DFT results

crystal; system; theory; remark; result
bare Ru(0001); "C atom (in CH3; bonded to 3 H, and to 3 Ru of the surface) of the adsorbed product of the step InMe3 → InMe2* + Me*, coverage 0.99 per nm²"; PBEsol ΔSCF on r2SCAN+rVV10 geometries; "its lab check passed, but had no case like this; the product may have lower forms"; C 1s XPS peak position on a Fermi-referenced binding-energy scale calibrated with one measured line 284.24 eV
(101) surface of α-cristobalite SiO2 with a single-silanol density of 4.9 nm⁻²; "C atom (in C12H15HfO; bonded to 3 C and Hf; one of 2 alike) of the adsorbed product of the step O-Hf(MeCp)2(OMe)* + H2O → O-Hf(MeCp)2(OH)* + MeOH (earlier: Hf(MeCp)2Me(OMe) binds at O-H and loses Me as CH4), θ = 0.61 nm⁻²"; HSE06 ΔSCF on r2SCAN+rVV10 geometries; "its lab check passed, but had no case like this; the product may have lower forms"; EB(C 1s) (adsorbate-free surface E_vac = 0, calibrated to one experimental line) 290.61 eV
hydroxylated monoclinic HfO2(-111), with 2.3 terminal OH and 2.3 bridging OH per nm²; C atom (bonded to H and 3 F) of intact adsorbed CHF3, coverage 0.76 per nm²; HSE06 ΔSCF on r2SCAN+rVV10 geometries; "its lab check passed, but had no case like this; less sure, as electrons probably drifted into a level that the hole pulls down"; EB(C 1s) (adsorbate-free surface E_vac = 0, calibrated to one experimental line) 297.90 eV